Computed values

Task: estimate the detailed balance with unit sticking on optB88-vdW//rev-vdW-DF2 result for SiO* on Ru(10-15) (remark: the same calculation in rev-vdW-DF2 missed its lab check on binding energies).
Answer: log10 of the desorption rate constant in s⁻¹ at 200 °C -25.3, log10 of the desorption rate constant in s⁻¹ at 300 °C -18.0 and log10 of the desorption rate constant in s⁻¹ at 400 °C -12.9

Q: What does detailed balance with unit sticking on optB88-vdW//rev-vdW-DF2 give for the MoOCl2 adsorbate on a Mo/Si-terminated (110) slab of tetragonal MoSi2 (remark: the same calculation in rev-vdW-DF2 missed its lab check on binding energies)?
A: The log10 of the desorption rate constant in s⁻¹ at 200 °C is -28.2, the log10 of the desorption rate constant in s⁻¹ at 300 °C is -19.9 and the log10 of the desorption rate constant in s⁻¹ at 400 °C is -14.1.

Q: What does detailed balance with unit sticking on optB88-vdW//rev-vdW-DF2 give for NH3* on Mo(321) (remark: the same calculation in rev-vdW-DF2 missed its lab check on binding energies)?
A: The log10 of the desorption rate constant in s⁻¹ at 200 °C is 3.4, the log10 of the desorption rate constant in s⁻¹ at 300 °C is 5.4 and the log10 of the desorption rate constant in s⁻¹ at 400 °C is 6.7.